Ni5Ge (space group C2/m, #12), (100) surface, 11.0 Å thick film
functional: HISS
remark: doubtful: the run may have ended in a false, metastable or unconverged electronic or spin state
DOS near EF (about ±0.2 eV): 0.226 states/eV per atom
spin polarisation of the electronic states near the Fermi level: -1.43 %
largest local magnetic moment (spin contribution): 0.946 μB

VW2CN2 (space group P-6m2, #187)
functional: v2-sregTM
DOS near EF (about ±0.2 eV): 0.354 states/eV per atom

VIr2Al8 (space group Immm), (001) surface, 16.6 Å film
functional: HISS+SOC
DOS near EF (about ±0.2 eV): 0.228 states/eV per atom

Pt5Cu (space group C2/m, #12)
functional: PBEsol
DOS near EF (about ±0.2 eV): 1.171 states/eV per atom
polycrystalline shear modulus in the Voigt-Reuss-Hill approximation: 82.02 GPa
aggregate Young's modulus Y (VRH): 223.3 GPa
Voigt-Reuss-Hill Poisson ratio ν_VRH: 0.361
vL (polycrystal): 4.361 km s⁻¹
speed of sound (shear waves, polycrystal): 2.033 km s⁻¹

Ba2SrAg (space group R3m, #160), (11-20) surface, 6.8 Å thick film
functional: PBEsol
DOS near EF (about ±0.2 eV): 1.369 states/eV per atom

NbTi2SiC4 (space group P3m1, #156), (11-20) surface, 4.9 Å thick film
functional: PBEsol
DOS near EF (about ±0.2 eV): 0.219 states/eV per atom

RuB, thin (10-10)-oriented layer, ~12 Å thick, outermost B replaced by P
functional: r2SCAN
DOS near EF (about ±0.2 eV): 0.325 states/eV per atom

MnAl6Si2 (space group P-62m, #189), (10-10) surface, 11.8 Å thick film
functional: LDA
remark: doubtful
DOS near EF (about ±0.2 eV): 0.479 states/eV per atom

Ta2WMo8 (space group C2/m, #12), (100) surface, 15.5 Å thick film
functional: HSE06
DOS near EF (about ±0.2 eV): 0.553 states/eV per atom

YSc2Al (space group P4mm), (110) surface, 7.0 Å film
functional: PBEsol
DOS near EF (about ±0.2 eV): 1.520 states/eV per atom

CsCl-type TmCd
functional: r2SCAN
DOS near EF (about ±0.2 eV): 3.915 states/eV per atom
average Fermi velocity: 1.075 10⁵ m/s
spin polarisation of the electronic states near the Fermi level: -86.49 %
largest local magnetic moment (spin contribution): 1.500 μB

BaSrAg2Zn2 (space group P-3m1), (11-20) surface, 4.6 Å film
functional: r2SCAN
remark: doubtful
DOS near EF (about ±0.2 eV): 0.521 states/eV per atom